Computed values

| Formula | Space group | Method | Result |
|---|---|---|---|
| C14H15ClN2O | #2 | r2SCAN+rVV10 shifted to the HSE06 gap | refractive index at long wavelengths 1.90; electronic permittivity 3.61; refractive index at 589 nm 2.02; birefringence at long wavelengths 0.527; birefringence at 589 nm 0.643; Abbe number 6.7 |
| C10H10Cl2HgN6O2 | #2 | r2SCAN+rVV10 shifted to the HSE06 gap | refractive index at long wavelengths 1.83; electronic permittivity 3.36; refractive index at 589 nm 1.88; birefringence at long wavelengths 0.372; birefringence at 589 nm 0.411; Abbe number 23 |
| PtB2S4O16 | P-1 | r2SCAN+rVV10 shifted to the HSE06 gap | refractive index at long wavelengths 1.65; electronic permittivity 2.72; refractive index at 589 nm 1.66; birefringence at long wavelengths 0.044; birefringence at 589 nm 0.048; Abbe number 67 |
| YPoI | #59 | r2SCAN+rVV10 shifted to the HSE06 gap | refractive index at long wavelengths 2.59; electronic permittivity 6.72; refractive index at 589 nm 2.99; birefringence at long wavelengths 0.304; birefringence at 589 nm 0.629; onset of direct absorption at 1 per μm 2.42 eV |
| Ga2(SO4)(TeO3)(OH)2 | #11 | r2SCAN+rVV10 shifted to the HSE06 gap | refractive index at long wavelengths 1.79; electronic permittivity 3.19; refractive index at 589 nm 1.81; birefringence at long wavelengths 0.078; birefringence at 589 nm 0.086; Abbe number 44 |
| CsRbAuF6 | #8 | r2SCAN shifted to the HSE06 gap | refractive index at long wavelengths 1.67; electronic permittivity 2.80; refractive index at 589 nm 1.72; birefringence at long wavelengths 0.091; birefringence at 589 nm 0.133; onset of direct absorption at 1 per μm 2.67 eV |
| T′-Nd2CuO4 | #139 | r2SCAN shifted to the HSE06 gap | refractive index at long wavelengths 2.25; electronic permittivity 5.08; refractive index at 589 nm 2.43; birefringence at long wavelengths 0.431; birefringence at 589 nm 0.638; onset of direct absorption at 1 per μm 3.13 eV |
| Sc3PuS6 | #11 | r2SCAN shifted to the HSE06 gap | refractive index at long wavelengths 2.79; electronic permittivity 7.76; refractive index at 589 nm 2.90; birefringence at long wavelengths 0.146; birefringence at 589 nm 0.191; onset of direct absorption at 1 per μm 1.47 eV |
| RbNa2SbF6 | R3 | r2SCAN shifted to the HSE06 gap | refractive index at long wavelengths 1.53; electronic permittivity 2.33; refractive index at 589 nm 1.54; birefringence at long wavelengths 0.042; birefringence at 589 nm 0.047; Abbe number 39 |
| Li3TlMg4F12 | #204 | r2SCAN shifted to the HSE06 gap with spin–orbit coupling | refractive index at long wavelengths 1.52; electronic permittivity 2.32; refractive index at 589 nm 1.54; Abbe number 51; onset of direct absorption at 1 per μm 6.48 eV; theoretical onset above band gap 0.08 eV |
| CsBe2TiF8 | #2 | r2SCAN+U shifted to the HSE06 gap | refractive index at long wavelengths 1.42; electronic permittivity 2.01; refractive index at 589 nm 1.43; birefringence at long wavelengths 0.009; birefringence at 589 nm 0.009; Abbe number 84 |
| Na3Ac2BiS6 | C2/m | r2SCAN+rVV10 shifted to the HSE06 gap | refractive index at long wavelengths 2.38; electronic permittivity 5.67; refractive index at 589 nm 2.53; birefringence at long wavelengths 0.120; birefringence at 589 nm 0.147; Abbe number 12 |
| C12H14CaN2O8 | #12 | r2SCAN+rVV10 shifted to the HSE06 gap | refractive index at long wavelengths 1.69; electronic permittivity 2.87; refractive index at 589 nm 1.73; birefringence at long wavelengths 0.256; birefringence at 589 nm 0.297; Abbe number 25 |
| KTlZrS3 | P21/m | r2SCAN+rVV10 shifted to the HSE06 gap | refractive index at long wavelengths 2.65; electronic permittivity 7.03; refractive index at 589 nm 3.01; birefringence at long wavelengths 0.263; birefringence at 589 nm 0.402; onset of direct absorption at 1 per μm 1.97 eV |
| AlSbO4 | #30 | r2SCAN shifted to the HSE06 gap | refractive index at long wavelengths 1.87; electronic permittivity 3.51; refractive index at 589 nm 1.90; birefringence at long wavelengths 0.048; birefringence at 589 nm 0.048; Abbe number 46 |
| Rb3HgPd2F9 | #164 | r2SCAN shifted to the HSE06 gap | refractive index at long wavelengths 1.79; electronic permittivity 3.20; refractive index at 589 nm 1.88; birefringence at long wavelengths 0.021; birefringence at 589 nm 0.030; Abbe number 9.3 |
| XeF2 | #139 | r2SCAN+rVV10 shifted to the HSE06 gap | refractive index at long wavelengths 1.72; electronic permittivity 2.96; refractive index at 589 nm 1.75; birefringence at long wavelengths 0.600; birefringence at 589 nm 0.650; Abbe number 33 |
| C16H12O5S | #2 | r2SCAN+rVV10 shifted to the HSE06 gap | refractive index at long wavelengths 1.80; electronic permittivity 3.25; refractive index at 589 nm 1.86; birefringence at long wavelengths 0.282; birefringence at 589 nm 0.334; Abbe number 18 |
| IrSn3S | #15 | r2SCAN shifted to the HSE06 gap | refractive index at long wavelengths 4.33; electronic permittivity 18.8; refractive index at 589 nm 4.63; birefringence at long wavelengths 0.489; birefringence at 589 nm 0.836; onset of direct absorption at 1 per μm 0.95 eV |
| TlVBr4 | C2/m | r2SCAN+U+rVV10 shifted to the HSE06 gap | refractive index at long wavelengths 2.20; electronic permittivity 4.86; refractive index at 589 nm 2.44; birefringence at long wavelengths 0.271; birefringence at 589 nm 0.505; onset of direct absorption at 1 per μm 2.00 eV |
| C14H20O6 | #2 | r2SCAN+rVV10 shifted to the HSE06 gap | refractive index at long wavelengths 1.62; electronic permittivity 2.64; refractive index at 589 nm 1.65; birefringence at long wavelengths 0.281; birefringence at 589 nm 0.323; Abbe number 31 |
| Na2Pb3Te4 | #12 | r2SCAN+rVV10 shifted to the HSE06 gap | refractive index at long wavelengths 3.13; electronic permittivity 9.80; refractive index at 589 nm 4.09; birefringence at long wavelengths 0.592; birefringence at 589 nm 1.399; onset of direct absorption at 1 per μm 2.00 eV |
| RbEuI3 | #63 | r2SCAN+rVV10 shifted to the HSE06 gap | refractive index at long wavelengths 1.81; electronic permittivity 3.28; refractive index at 589 nm 1.85; birefringence at long wavelengths 0.026; birefringence at 589 nm 0.038; Abbe number 24 |
| BaGa2Br6 | #146 | r2SCAN+rVV10 shifted to the HSE06 gap | refractive index at long wavelengths 1.87; electronic permittivity 3.49; refractive index at 589 nm 1.92; birefringence at long wavelengths 0.012; birefringence at 589 nm 0.001; Abbe number 23 |